DFT results

[r2SCAN] Nb2VFe in #123: colour CIELAB (L*) = 83, colour CIELAB (a*) = -1, colour CIELAB (b*) = 4, colour CIELAB (C*) = 5
[r2SCAN] Ti2CoP in #11: colour CIELAB (L*) = 77, colour CIELAB (a*) = 1, colour CIELAB (b*) = 0.00, colour CIELAB (C*) = 1